ordered TlGaSe0.5Te1.5 (#28) / DFT-PBEsol / density: 7.354 g/cm³ / mean distance to the nearest neighbour: 2.772 Å / lattice constant a: 6.663 Å / lattice constant b: 8.286 Å / lattice constant c: 8.260 Å